DFT results

With DD-r2SCAN, we obtain for nitrogen in an interstitial position (N_i) in ordered Hf0.5Zr0.5O2 [No. 7] (N↑ − N↓ equivalent to 1 μB at q = -2 and 0 μB at q = -3) (remark: one charge is never the lowest (negative U); the same atoms are lower as another defect; such barriers missed their lab check, and real ones can be far lower) a ΔEb for electron capture, q = -2 (classical, from potential energy curves along the configuration coordinate) of 0.34 eV and a ΔEb for e⁻ capture (Marcus), initial charge state -2 of 0.37 eV.